First-principles data

- NiPdGe in P63/mmc, (10-13) surface, no spin: PBEsol (remark: perhaps lowered by a distortion) E_surf 1.44 J/m^2
- CuMg4Y(100) surface in Cmmm, No. 65: r2SCAN E_surf 0.99 J/m^2
- LiCaLaTeO6 in Pc, (10-1) surface: r2SCAN E_surf 0.99 J/m^2
- Se2O5 (diselenium pentoxide) in P2_1/c, No. 14, (101) surface: r²SCAN+rVV10 E_surf 0.18 J/m^2
- BiSbS4 in Cmc21, (131) surface: r²SCAN+rVV10 E_surf 0.44 J/m^2
- O6TeY2(30-32) surface in P321, No. 150: r2SCAN E_surf 1.36 J/m^2
- B2 CoFe(210) surface: r2SCAN E_surf 2.92 J/m^2
- Mg3Pt5B in P63/mcm, (21-30) surface: r2SCAN (remark: perhaps lowered by a distortion) E_surf 1.14 J/m^2
- ScZrN2 in P4/nmm, (110) surface: r2SCAN E_surf 1.53 J/m^2
- SnWO4 (tin tungstate) in Pnna, No. 52, (010) surface: r2SCAN E_surf 0.34 J/m^2
- Zr3Ni in Pnma, (012) surface, no spin: r2SCAN E_surf 1.95 J/m^2
- Ni13Pd2(001) surface in P-1, No. 2: r2SCAN E_surf 2.11 J/m^2